Al (space group Fm-3m), cleavage through a sheet of Ni on Al sites in the (111) plane, 3.63 Ni per nm² or 1 per 4 primitive cells of the plane, neutral cell, cut between atomic planes 2.30 Å apart
functional: DFT-r2SCAN
remark: not checked against measurements
change in work of separation per Ni solute atom vs. the undoped crystal, without surface relaxation: 0.45 eV
theoretical cohesive strength for rigid-block separation: 16.0 GPa
peak traction change Δσ_max/σ_max,0 relative to the pure crystal: 17.2 %

amorphous In-Ga-Zn oxide (In:Ga:Zn = 2:1:2), O atom (neighbours Ga at 1.79 Å (which has 4 O), In at 2.10 Å (5 O), In at 2.10 Å (5 O); 2.12 Å from the defect) at an O vacancy (charge +1; the missing O was bonded to 2 In, 1 Ga and 1 Zn; nearest metals Zn at 1.9 Å, In at 2.2 Å, Ga at 2.4 Å, In at 2.6 Å and Zn at 3.1 Å)
functional: DFT-r2SCAN
remark: a learned potential made the glass; it may ionize in a larger cell; this form is never the stable one in HSE06
s-orbital spin population in the atom's PAW sphere: 0.005 electrons
atomic p spin population (PAW sphere): 0.030 electrons

Sb(OEt)3 adsorbed on α-cristobalite SiO2(101) with 4.9 single silanols per nm², adsorbed without dissociation, 0.61/nm²
functional: r2SCAN+rVV10
shortest O-H···O hydrogen bond length, from surface H to acceptor O: 1.67 Å
largest Sb-O bond length change, adsorbed minus free molecule: 0.043 Å
largest C-O bond length change, adsorbed minus free molecule: 0.017 Å

ZB indium(III) phosphide, substitutional O impurity at the P site complexed with a substitutional N impurity at the P site, charge 0, Cs symmetry, local vibrational mode: the 5th highest of 6
functional: DFT-r2SCAN
harmonic frequency ω: 384 cm^-1
harmonic vibrational frequency with ¹⁸O substituted for ¹⁶O at the defect O atom: 365 cm^-1

In-Ga-Zn oxide (amorphous, 3:1:1 metal atomic ratio), O atom (bonded to 4 In; 2.85 Å from the defect) at an O vacancy holding two H (charge 0; as two H on metals; the missing O was bonded to 3 In and 1 Ga; nearest metals Ga at 1.8 Å, In at 2.3 Å, In at 2.7 Å, In at 2.7 Å and In at 3.4 Å)
functional: DFT-r2SCAN
remark: such values missed their lab check; a learned potential made the glass; the sign means little, as η is near 1
oxygen-17 quadrupolar coupling C_Q: 1.81 MHz
asymmetry parameter of the nuclear quadrupole interaction: 0.94

amorphous InGaZnO4 generated with a cooling rate of 3 K/ps, O atom (bonded to 1 In and 2 Ga; 3.00 Å from the defect) at an O vacancy holding one H (charge +1; as H on metal; the missing O was bonded to 2 In, 1 Ga and 1 Zn; nearest metals Ga at 1.6 Å, Zn at 2.0 Å, In at 2.2 Å, In at 2.6 Å and Zn at 3.3 Å)
functional: HSE06 on r2SCAN geometries
remark: such values missed their lab check; a learned potential made the glass
oxygen-17 quadrupolar coupling C_Q: 4.97 MHz

reaction Al(acac)(CH3)2* → Al(acac)(CH3)* + CH3* on Mo(321), acac: acetylacetonate
functional: rev-vdW-DF2
remark: this method puts whole depositions too far uphill
reaction energy relative to isolated adsorbed species, without coadsorbate interactions: -0.45 eV

diamond cubic silicon (space group #227), H in an interstitial position complexed with a Pd substitutional, charge 0, spin 1/2, about C1 symmetry, nucleus: Si with 4 Si at 2.35 to 2.37 Å, 5.89 Å from the atom with the most spin
functional: r2SCAN on HSE06 geometries
remark: the isotropic part lacks core polarization
²⁹Si isotropic hf coupling (A_xx + A_yy + A_zz)/3: -20.6 MHz
A_dip(²⁹Si) (A∥ = A_iso + 2A_dip): -3.51 MHz

a free-standing (110) film of 4 cation layers cut from tetragonal (P42/nmc) Hf0.5Zr0.5O2, indexed on a 3.6 × 3.6 × 5.2 Å cell, Hf and Zr in alternate planes, bare, held to its symmetry
functional: r2SCAN+rVV10
remark: not checked against measurements; keeps its phase only while its symmetry is held
effective coordination number in cation layer 1 from the surface, averaged over both faces: 5.0
effective coordination number in cation layer 2 from the surface, averaged over both faces: 6.2

cyclo-CH(O)CH2CHCHCHCH adsorbed on Rh(111)
functional: rev-vdW-DF2
remark: this method missed its lab check
E_form (ref. H2O(g), CH4(g), H2(g)): 5.19 eV

Ge(111), with one Cl on each top Ge atom, etch step (*Ge)3GeCl + Cl(g) → (*Ge)2GeCl2 + *Ge• (Cl• breaking the Ge-Ge back bond), 1.25 nm² cell
functional: rev-vdW-DF2//r2SCAN+rVV10
remark: not checked against measurements; its electronic state is in doubt; other bonds change too; without the halogen atom's spin-orbit coupling
ΔE from the separated reactants to the product: -0.96 eV

Mo/Zn(0001) (single adatom)
functional: DFT-PBEsol
remark: the same calculation in r2SCAN+rVV10 missed its lab check on barriers; functionals disagree on its spin
lowest hopping diffusion barrier: 0.924 eV

alpha-Al2O3 (space group R-3c), Mg on Al's site next to a vacancy of O, charge 0, spin 1/2, about C1 symmetry
functional: DFT-HSE06
total spin population on the Al atoms: 0.51 electrons
total spin population on the Mg atoms: 0.18 electrons
total spin population on the O atoms: 0.31 electrons

polar orthorhombic (Pca21) HfO2 with Sn on 6.25% of the cation sites, (001) film at +2% biaxial strain, one quasi-random Hf30Sn2O64 cell
functional: DFT (LDA)
remark: not checked against measurements
mean static dielectric constant at fixed strain: 23.3
film k value (static, out-of-plane, fixed strain): 23.5
average high-frequency dielectric constant ε_∞: 5.15
low-frequency dielectric constant along [100], the long axis, at constant strain: 19.9
static dielectric tensor component ε_22 at constant strain: 26.4
static dielectric constant parallel to the polarization axis c at constant strain: 23.5

a-HfO2/a-SiO2 MIM structure (TiN(001) electrodes, added O dose of 1.7 × 10¹⁴ atoms/cm²), N atom (bonded to 5 Ti at 2.06 to 2.15 Å; 2.4 Å from the defect's centre; in the electrode's outer plane against the amorphous HfO2) at Al on Hf's site (2.4 Å into the amorphous HfO2 from the electrode's outer plane) in a stack
functional: PBEsol ΔSCF on r2SCAN geometries
remark: atoms' shifts narrowly missed their lab check; one small model of the interface; includes a wider rearrangement of the stack
BE(N 1s) from the Fermi level after calibration against a single measured line: 396.97 eV
N 1s XPS chemical shift from the mean line of the electrode interior in the defect-free stack: -0.43 eV
nitrogen 1s chemical shift excluding final-state screening, referred to the average photoemission line inside the electrode when the defect is not present: -0.41 eV
screening contribution to the N 1s binding-energy shift, referenced to the average inside the electrode of the defect-free stack: -0.02 eV

amorphous In-Zn oxide (In:Zn = 1:1), O atom (bonded to 3 In and 1 Zn; 2.92 Å from the defect) at an O vacancy holding one H (charge +1; as H on metal; the missing O was bonded to 3 In and 1 Zn; nearest metals Zn at 2.0 Å, In at 2.2 Å, In at 2.2 Å, In at 2.7 Å and Zn at 3.3 Å)
functional: HSE06 on r2SCAN geometries
remark: such values missed their lab check; a learned potential made the glass
oxygen-17 quadrupolar coupling C_Q: -2.69 MHz

butanal adsorbed on Ru(0001), with a quarter layer of O in hcp hollows (2×2), adsorbed without dissociation, 0.99/nm²
functional: r2SCAN+rVV10
E_def,surf: 0.16 eV
adsorbate deformation energy: 2.13 eV
E_int between the deformed adsorbate and surface: -3.71 eV
non-local van der Waals contribution to the adsorption energy: -0.60 eV

bare W(110) slab, reaction Mo(CO)6 → Mo(CO)6* (between the inhibitors) at a full inhibitor layer of ethanol (bound by EtOH → C2H5O* + ½ H2; 6.7 per nm²), 10 Pa gas pressure, 1.48 nm² cell
functional: transition-state theory on optB88-vdW//r2SCAN+rVV10
remark: not checked against measurements; from a constrained structure, not a true saddle; the inhibitors move aside, over an unknown barrier; the top may be a constrained point on the way into the layer; with estimated vibrations
Arrhenius E_a of the reaction from the adsorbed state at 250 °C: 2.78 eV
decadic logarithm of the rate coefficient in s⁻¹ for reaction out of the adsorbed state at 250 °C: -16.4
lg(k_rev/s⁻¹), T = 250 °C: -17.3
log10 of the reaction probability at 250 °C: -28.7

monoclinic (P21/c) ZrO2 with Y on 12.5% of the cation sites and compensating vacancies on 3.12% of the O sites, with the dopants filling adjacent cation planes in turn, normal to the polar phase's a axis, relaxed lattice, Zr28Y4O62 simulation cell
functional: DFT-r2SCAN
mean static dielectric constant at fixed strain: 19.5
average high-frequency dielectric constant ε_∞: 4.67
minimum principal value of the static relative permittivity tensor at fixed strain: 16.4
intermediate principal clamped static permittivity ε^S: 20.3
greatest principal value of the static relative permittivity tensor at zero strain change: 21.7

C interstitial at the asymmetric Σ75 (3 -4 0)/(2 -11 10) grain boundary in fcc Cu (misorientation 52.2°), site ranked 3 of 70 by stability with a machine-learned interatomic potential (1 = most stable), 1.04 solute atoms/nm²
functional: RPBE
remark: not checked against measurements; may depend on the cell's size
segregation energy vs. lowest-energy bulk site in Cu (E_seg < 0: bound): -0.54 eV

pair of neutral Mg and Sn atoms in vacuum, lowest electronic state found, relative to the separated-atom limit
functional: scalar-relativistic Hartree-Fock
remark: not checked against measurements
interaction potential at an internuclear distance of 1.1 Å: 69.49 eV
interaction potential at an internuclear distance of 1.2 Å: 46.66 eV
interaction potential at an internuclear distance of 1.3 Å: 32.35 eV
interaction potential at an internuclear distance of 1.4 Å: 23.03 eV
interaction potential at an internuclear distance of 1.5 Å: 16.58 eV
interaction potential at an internuclear distance of 1.6 Å: 11.99 eV

V2B3 (space group #63), single-crystalline, (101) top surface, I ∥ [10-1], specularity parameter p = 0 at all surfaces
functional: r2SCAN + a Boltzmann size-effect model
remark: not checked against measurements; its bulk resistivity comes from a calculation that missed its lab check
electrical resistivity at T = 295 K for a square cross-section interconnect line with 5 nm width: 25.6 uOhm cm
electrical resistivity at T = 295 K for a square cross-section interconnect line with 10 nm width: 18.6 uOhm cm
electrical resistivity at T = 295 K for a square cross-section interconnect line with 20 nm width: 15.0 uOhm cm

reaction Cu(hfac)2* + H* → Cu(hfac)* + Hhfac* on Al-terminated θ-CuAl2(001), Hhfac: hexafluoroacetylacetone (enol), hfac: hexafluoroacetylacetonate
functional: rev-vdW-DF2
remark: this method missed its lab check
ΔE‡ from the separately adsorbed reactants: 1.21 eV

tetragonal (P42/nmc) ZrO2 with Y on 12.5% of the cation sites and W on 6.25% of the cation sites, stress-free, one quasi-random Zr26Y4W2O64 cell
functional: DFT-r2SCAN
remark: the same calculation in r2SCAN+rVV10 missed its lab check; the tetragonal cell is distorted, and is tetragonal only on average
mean static dielectric constant at fixed strain: 40.0
minimum principal value of the static relative permittivity tensor at fixed strain: 22.9
intermediate principal clamped static permittivity ε^S: 43.4
greatest principal value of the static relative permittivity tensor at zero strain change: 53.7